Calculated properties

| Formula | Symmetry | Case | Theory | Result |
|---|---|---|---|---|
| Na2CaLaV4O10F2 | Pm | - | r2SCAN | E_form -2.94 eV per atom |
| Fe2Ni | #139 | (001) face | r2SCAN | surface energy γ 2.61 J m-2 |
| MnOs2O6 | #162 | - | r2SCAN+U, by a search for non-collinear orders | M_tot (noncollinear) 1.14 μB per formula unit |
| BaSr7Ti4Tc4O24 | #123 | - | Slack's formula on r2SCAN's elastic constants | phonon thermal conductivity at room temperature (Slack model) 8.3 W/(m K) |
| Y3BiO6 | #1 | - | r2SCAN+rVV10 | magnetic moment per atom 0.00 μB/atom |
| CaHg3As6O18Br2 | #1 | - | G0W0@r2SCAN | calculated difference between the direct and fundamental G0W0 band gaps without excitonic effects 0.07 eV |
| Sn2SiO6 | #182 | - | r2SCAN+rVV10 | E_form -2.07 eV per atom |
| Lu2TeO6 | #15 | no spin | r2SCAN | crystal density 8.53 g/cc; atomisation energy per atom 5.75 eV per atom |
| Zr2Ge | #180 | - | r2SCAN | bulk modulus 127 GPa |
| ZrTiVMn3 | P-3m1 | (11-22) surface | r2SCAN | workfunction 3.94 eV |
| Al(N3)3 | #148 | - | DD-r2SCANH | calculated band-gap energy 7.18 eV |
| Fe13Si2 | #2 | (032) face | r2SCAN | surface energy γ 2.37 J m-2 |
| GaAl2BN4 | #7 | - | r2SCAN | E_form -1.17 eV per atom |
| Cu2HfRuS5 | #5 | - | r2SCAN+rVV10 | mean atomic volume 17.8 Å³/atom |
| BaTi2Te4 | P2/m | - | optB88-vdW | E_form -0.96 eV per atom |
| Rb12GaGe4NbS18 | Cm | - | r2SCAN+rVV10 | crystal density 3.12 g/cc; decomposition energy (negative if stable) 41 meV per atom; atomisation energy per atom 3.71 eV per atom |